Q: What does r2SCAN+rVV10 give for CdPb2ZnO4 (Imm2)?
A: The ΔE_f is -1.16 eV/atom.